At the r2SCAN level, Mo$_{2}$InRbO$_{8}$ (space group No. 164) shows a magnetic moment of 0.00 μB per atom.

At the r2SCAN level, Ba3As6P8 (space group C2/m) shows a magnetic moment of 0.00 μB per atom.

According to optB86b-vdW, BaBO2Cl (space group P21) has a magnetic moment of 0.00 μB per atom.

At the PBE level, OsVB$_{4}$ (space group No. 51) shows a magnetic moment of 0.00 μB per atom.

According to r2SCAN+rVV10, Bi$_{3}$O$_{2}$NBr$_{2}$ (space group No. 44) has a magnetic moment of 0.00 μB per atom.

According to HSE06, Al$_{2}$MgC$_{3}$ (space group No. 164) has a magnetic moment of 0.00 μB per atom.

At the r2SCAN level, AuTbAs$_{2}$ (space group No. 64) (remark: 4f moments left out) shows a magnetic moment of 0.00 μB per atom.

According to r2SCAN+U, rubidium tetrachloroferrate(III) (space group I-42m, No. 121) has a magnetic moment of 0.83 μB per atom.

At the PBE level, GaCl (space group Fm-3m) shows a magnetic moment of 0.00 μB per atom.

At the r2SCAN+rVV10 level, LiAgCdO2 (space group C2/m) shows a magnetic moment of 0.00 μB per atom.

According to r2SCAN+rVV10, ScNdRb$_{2}$Se$_{4}$ (space group No. 164) (remark: 4f moments left out) has a magnetic moment of 0.00 μB per atom.

According to r2SCAN+U, Ba2PdWO6 (space group Fm-3m) has a magnetic moment of 0.00 μB per atom.